Computed values

| formula | space group | method | calculated band gap Eg [eV] |
|---|---|---|---|
| monoclinic La2PdSi3 | No. 5 | HSEsol | 0.00 |